First-principles data

TlIrBr6 [R-3] by PBE with spin-orbit coupling -> inversion energy at the PBE level (positive for normal, negative for inverted ordering) -0.07 eV
antifluorite dimagnesium plumbide by PBE with spin-orbit coupling -> inversion energy at the PBE level (positive for normal, negative for inverted ordering) -0.30 eV